Task: estimate the mBEEF result for MgSc2Pd3 (P4/mmm, No. 123) (+1.2% uniaxial strain along [110]) (remark: doubtful).
Answer: DOS near EF (about ±0.2 eV) 0.457 states/eV per atom

Task: estimate the GGA-PBEsol result for Fe5NiGa2 (I4/mmm, No. 139) (-1% biaxial strain in the (100) plane).
Answer: magnetic moment 1.44 μB per atom